Cs<sub>5</sub>SiBiAs<sub>2</sub> [Pnma], (0 0 1) facet by r2SCAN meta-GGA => surface energy 0.13 J/m2
Ta<sub>2</sub>Sr<sub>3</sub>O<sub>8</sub> [C2/c], (2 2 -1) facet by r2SCAN meta-GGA => surface energy 0.65 J/m2
WO<sub>3</sub> (tungstic oxide) [P6], (21-30) facet by r2SCAN meta-GGA (remark: may be polar) => surface energy 1.06 J/m2
GaLuCs<sub>2</sub>O<sub>4</sub> [P1], (1 1 -1) facet by r2SCAN meta-GGA => surface energy 0.75 J/m2
Ca3SnI2 [P-3m1], (0001) surface by r2SCAN+rVV10 => surface energy 0.13 J/m2
AlCoO<sub>3</sub> [R-3], (10-14) facet, NSP calculation by r2SCAN meta-GGA => surface energy 2.46 J/m2
ordered WSe<sub>1.5</sub>S<sub>0.5</sub> [R3m], (0001) facet by r2SCAN+rVV10 => surface energy 0.20 J/m2
V6IrSi [F4132], (211) surface by r2SCAN meta-GGA => surface energy 2.99 J/m2
In<sub>6</sub>Cu<sub>3</sub>TlSiTe<sub>13</sub> [P1], (1 1 1) facet by r2SCAN+rVV10 (remark: may be polar) => surface energy 0.44 J/m2
ordered Mg<sub>0.5</sub>Zn<sub>0.5</sub>Br<sub>2</sub> [I4<sub>1</sub>cd], (1 0 3) facet by r2SCAN meta-GGA => surface energy 0.25 J/m2
Pd2Ag11Zn7 [P4/mmm], (100) surface by DFT (PBEsol) => surface energy 1.21 J/m2
Hf<sub>3</sub>CaB<sub>8</sub> [P6/mmm], (0001) facet by r2SCAN meta-GGA => surface energy 1.78 J/m2
NbMgB<sub>4</sub> [Pmmm], (1 1 1) facet by r2SCAN meta-GGA => surface energy 2.56 J/m2
TaZrPbTlO<sub>6</sub> [R3m], (01-15) facet by r2SCAN meta-GGA (remark: perhaps lowered by a distortion) => surface energy 0.87 J/m2
Ag2BeSiTe4 [I-4], (101) surface by r2SCAN meta-GGA => surface energy 0.31 J/m2
Ho₄SnTe₃ [I4/mmm], (100) surface plane by r2SCAN+rVV10 => surface energy 0.68 J/m2
Zr<sub>4</sub>O<sub>5</sub>N<sub>2</sub> [Cc], (1 1 -1) facet by r2SCAN meta-GGA => surface energy 1.14 J/m2
ScV2MoC3H [R3m], (01-15) surface by r2SCAN meta-GGA => surface energy 1.82 J/m2
CuAl2-type NiTa<sub>2</sub>, (1 0 3) facet, NSP calculation by r2SCAN meta-GGA => surface energy 3.03 J/m2
hollandite V<sub>4</sub>KO<sub>8</sub>, (1 1 0) facet by r2SCAN meta-GGA => surface energy 0.69 J/m2
KSiAs [P6<sub>3</sub>mc], (10-10) facet by r2SCAN+rVV10 => surface energy 0.58 J/m2
KBaIn2Nb4O12 [R-3m], (10-14) surface by r2SCAN meta-GGA => surface energy 0.78 J/m2
Ni<sub>2</sub>Sc<sub>2</sub>GeTe [I-42d], (1 1 0) facet, NSP calculation by r2SCAN meta-GGA => surface energy 1.50 J/m2
Cu<sub>2</sub>SiTe<sub>3</sub> [P4<sub>2</sub>/mnm], (0 0 1) facet by r2SCAN meta-GGA => surface energy 0.21 J/m2
In<sub>4</sub>AuPt<sub>3</sub>Mg<sub>4</sub>Li<sub>4</sub> [P-43m], (2 1 0) facet by DFT (PBEsol) => surface energy 1.15 J/m2
WTeSe [P6<sub>3</sub>mc], (11-20) facet by r2SCAN+rVV10 => surface energy 1.08 J/m2
AgCaI<sub>3</sub> [C2/m], (0 0 1) facet by r2SCAN meta-GGA => surface energy 0.03 J/m2
TlBiS<sub>2</sub> (thallium bismuth disulfide) [R-3m], (0001) facet by r2SCAN+rVV10 => surface energy 0.34 J/m2
C40 NbSi2 [P6222], (10-12) surface by DFT (PBEsol) => surface energy 2.46 J/m2
ZrRaS<sub>3</sub> [Pnma], (1 2 1) facet by r2SCAN+rVV10 => surface energy 0.76 J/m2
OF [C2/c], (100) surface by r2SCAN+rVV10 => surface energy 0.13 J/m2
TbPbF<sub>5</sub> [P3m1], (0001) facet by r2SCAN meta-GGA (remark: may be polar) => surface energy 1.67 J/m2